DFT results

r2SCAN meta-GGA run on Al4FeIr6Mn in C2/m finished: mean interatomic distance between manganese and its 8 nearest neighbouring atoms = 2.622 Å, mean interatomic distance between iron and its 8 nearest neighbouring atoms = 2.589 Å
DFT (PBEsol) run on Cr2MnMo3V6 in Cmmm finished: mean interatomic distance between manganese and its 8 nearest neighbouring atoms = 2.519 Å